First-principles data

Calculations on the reaction O-H* + Ru(chd)(CO)3 → O-Ru(CO)3(chd·H)* (Ru(chd)(CO)3 = tricarbonyl(1,3-cyclohexadiene)ruthenium) at a full inhibitor layer of (dimethylamino)trimethylsilane (bound by SiMe3(NMe2) + H* → SiC3H9* + C2H7N; 2.8 per nm²) on non-crystalline SiO₂ with 4.1 surface OH groups per square nanometer (A = 1.45 nm², P = 10 Pa) with transition-state theory on HSE06-D3(BJ)//r2SCAN+rVV10 (remark: not checked against measurements; from a constrained structure, not a true saddle; one patch of a glass that a learned potential made; the slab has a lower form; with estimated vibrations) yield a log10 of the rate constant of the reaction from the adsorbed state in s⁻¹ (250 °C) of -34.0.

With transition-state theory on ωB97M-V//r2SCAN+rVV10, we obtain for the reaction [C4H12NSi]* + Mo(CO)6 → [C4H12NSi]Mo(CO)5* + CO at a full inhibitor layer of bis(dimethylamino)dimethylsilane (bound by SiMe2(NMe2)2 + H* → SiC4H12N* + C2H7N; 1.8 per nm²) on non-crystalline Al₂O₃ with 7.2 surface OH groups per square nanometer (A = 1.11 nm², P = 10 Pa) (remark: not checked against measurements; an unconfirmed saddle; one patch of a glass that a learned potential made; the slab has a lower form; with estimated vibrations) a log10 of the rate constant of the reaction from the adsorbed state in s⁻¹ (250 °C) of -6.7.

Calculations on the reaction N-H* + Ru(EtCp)2 → N-Ru(EtCp)* + EtCpH (Ru(EtCp)2 = bis(ethylcyclopentadienyl)ruthenium) at a full inhibitor layer of pivalic acid (bound by tBuCOOH + NH2* → C5H9O2* + NH3; 3.4 per nm²) on amorphous Si₃N₄ film surface with NH₂ and NH site densities of 4.3 and 4.3 nm⁻², respectively (A = 1.16 nm², P = 10 Pa) with transition-state theory on HSE06-D3(BJ)//r2SCAN+rVV10 (remark: not checked against measurements; a structure isn't fully relaxed; from a constrained structure, not a true saddle; its edge-sharing tetrahedra may be unusually reactive; one patch of a glass that a learned potential made; the slab has a lower form; with estimated vibrations) yield a log10 of the rate constant of the reaction from the adsorbed state in s⁻¹ (250 °C) of -84.5.

Calculations on the reaction [C5H7O2]* + Hf(MeCp)2Me(OMe) → Me* + [C5H7O2]Hf(MeCp)2(OMe)* (Hf(MeCp)2Me(OMe) = methoxo(methyl)bis(methylcyclopentadienyl)hafnium) at a full inhibitor layer of acetylacetone (enol) (bound by Hacac → C5H7O2* + ½ H2; 2.7 per nm²) on pristine W(110) (A = 1.48 nm², P = 10 Pa) with transition-state theory on rev-vdW-DF2//r2SCAN+rVV10 (remark: not checked against measurements; an unconfirmed saddle; with estimated vibrations) yield a log10 of the rate constant of the reaction from the adsorbed state in s⁻¹ (250 °C) of -16.4.

With transition-state theory on rev-vdW-DF2//r2SCAN+rVV10, we obtain for the reaction [C2H5O]* + Ru(tmm)(CO)3 → [C2H5O]Ru(tmm)(CO)2* + CO (Ru(tmm)(CO)3 = tricarbonyl(trimethylenemethane)ruthenium) at a full inhibitor layer of ethanol (bound by EtOH + OH* → C2H5O* + H2O; 5.9 per nm²), less one molecule per cell, on non-crystalline HfO₂ with 6.7 surface OH groups per square nanometer (A = 1.19 nm², P = 10 Pa) (remark: not checked against measurements; a higher saddle may lie on the way; from a constrained structure, not a true saddle; one patch of a glass that a learned potential made; the constraint may raise the top; with estimated vibrations) a log10 of the rate constant of the reaction from the adsorbed state in s⁻¹ (250 °C) of -19.6.